When F/Ni(100) (single adatom) is calculated with transition-state theory on RPBE (remark: the same calculation in r2SCAN+rVV10 missed its lab check on barriers; only a scale, as the barrier is under 3 kT), the rate per path of hopping in the easiest direction (400 °C) is 4.6e+11 s⁻¹.

We ran transition-state theory on r2SCAN+rVV10 on Sn/Mg(0001) (single adatom) (remark: this method missed its lab check on barriers; the prefactor is assumed, and may be tenfold off; only a scale, as the barrier is under 3 kT) and found that its rate per path of hopping in the easiest direction (25 °C) is 1.1e+12 s⁻¹, its rate per path of hopping in the easiest direction (100 °C) is 2e+12 s⁻¹, its rate per path of hopping in the easiest direction (250 °C) is 4.1e+12 s⁻¹ and its rate per path of hopping in the easiest direction (400 °C) is 6.6e+12 s⁻¹.